Simulation summary

three-step thermal Ru ALD (Ru(DMBD)(CO)3 → HI → H2) on Ru(0001), doses: 10 Pa for 2 s then 100 Pa for 10 s then 100 Pa for 10 s, with 5 s purges, dmbd: 2,3-dimethylbutadiene; a mean-field microkinetic model on r2SCAN+rVV10//rev-vdW-DF2 (worse than guessing on published processes) (remark: this model missed its lab check; the model has no sink for the precursor's carbon, so any that stays limits growth; no growth of Ru, with solid C favoured; that may be false, as this functional puts deposition too far uphill); net number of Ru atoms deposited per unit area per cycle at 200 °C: 0.11 atoms/nm²